Computed values

An O atom (bonded to 2 Ga and 1 Zn; 3.06 Å from the defect) at interstitial H (charge -1; as H on metal; nearest metals Ga at 1.7 Å, Zn at 1.7 Å, Ga at 3.0 Å, In at 3.3 Å and Ga at 3.4 Å) in am-InGaZnO4 was studied in LAK on r²SCAN geometries (remark: such values missed their lab check; a learned potential made the glass; the structure isn't a minimum in HSE06; usually not the lowest form at this charge; the sign means little, as η is near 1), where its ¹⁷O QCC (C_Q) equals -3.15 MHz.